Simulation summary

Compound & Symmetry & Case & Functional & Surface energy γ [J m-2] \\
\hline
Fe3Pd5 & Cmmm & (221) surface & r2SCAN & 1.63 \\
Mn$_{4}$ScN$_{5}$ & Immm & (010)-oriented surface & PBEsol & 0.89 \\
Mg$_{2}$Cd$_{3}$TeS$_{4}$ & I$\bar{4}$m2 & (001)-oriented surface & r2SCAN+rVV10 & 0.61 \\
Ti$_{6}$Ru$_{7}$Be & R$\bar{3}$ & (21$\bar{3}$1)-oriented surface & r2SCAN & 3.24 \\
Rb$_{2}$ZnSiH$_{6}$ & R$\bar{3}$m & (0001)-oriented surface & r2SCAN & 0.06 \\
LiRh$_{4}$In$_{5}$ & P4/m & (100)-oriented surface & r2SCAN+rVV10 & 1.30 \\
Ni$_{8}$In$_{3}$GaTaTe$_{8}$ & P6$_{3}$/mmc & (10$\bar{1}$2)-oriented surface, no spin & r2SCAN+rVV10 & 0.80 \\
TiP & P6$_{3}$/mmc & (10$\bar{1}$0)-oriented surface & r2SCAN & 1.38 \\
Co$_{9}$Ga$_{8}$Sb$_{2}$ & P$\bar{1}$ & ($\bar{1}$11)-oriented surface & r2SCAN & 1.17 \\
Ti2Cu2GeSi & I4mm & (112) surface & r2SCAN & 1.62 \\
CuSiO$_{3}$ & Pmma & (001)-oriented surface & r2SCAN+U+rVV10 & 0.20 \\
LiBaAlAs$_{2}$ & Fddd & (013)-oriented surface & r2SCAN & 0.52 \\
LaPtGe & I4$_{1}$md & (110)-oriented surface & PBEsol & 1.11 \\
Mn$_{5}$GaN$_{2}$ & Cmmm & (010)-oriented surface & r2SCAN & 1.07 \\
Pt$_{6}$CuTe & Fm$\bar{3}$m & (211)-oriented surface & r2SCAN+rVV10 & 1.06 \\
MgRe$_{2}$N$_{4}$ & Pnnm & (310)-oriented surface & r2SCAN & 2.06 \\